Q: What does DFT (PBEsol) give for MgSc3Ag2 (P4/mmm) (lattice fixed to that of MgSc3Pd2) (remark: without LO-TO splitting)?
A: The highest zone-center phonon is 292 cm⁻¹.